* clean GaN (10-10), reaction NH3(g) → NH2* + H* (dissociative adsorption; NH2 goes to the Sc atom and H to the N atom) at two bonded surface atoms (bare Sc and bare N), 1.32 nm² supercell: r2SCAN+rVV10 Bader charge of the reacting Sc atom at the transition state 1.96 e, Bader charge of the reacting H atom at the transition state 0.47 e